Simulation summary

rock-salt CdSe by PBE (remark: without LO-TO splitting) => highest optical phonon frequency at Γ 82 1/cm; vs observed: CdSe (phase not stated): zone-centre TO phonon = 20.9 meV (mode labelled Gamma15)